{"formula": "InGaZnO₄ quenched into the amorphous state at 270 K ps⁻¹", "case": "O atom (bonded to 1 In and 2 Ga at 1.86 to 2.12 Å), defect-free, quenched sample 6", "xc": "r2SCAN with semicore states", "remark": "such values missed their lab check; a learned potential made the glass", "quadrupole coupling C_Q of ¹⁷O [MHz]": 5.54}